With r²SCAN with HSE06 band edges, we obtain for As_i in B-tantalum(V) oxide (remark: a lower state may be missing) a no-phonon line energy for hole trapping by the defect in charge state -1 of 3.47 eV, a reorganization energy for hole capture by the q = -1 defect of 0.80 eV, a mean phonon energy ħω for hole capture at q = -1 of 61 meV, a lower bound on the Huang–Rhys factor S for hole capture in charge state -1 of 13.0, a classical activation energy for non-radiative capture of a hole by the defect with charge -1 of 2.25 eV and an emission FWHM at 300 K for hole capture in charge state -1 of 0.57 eV.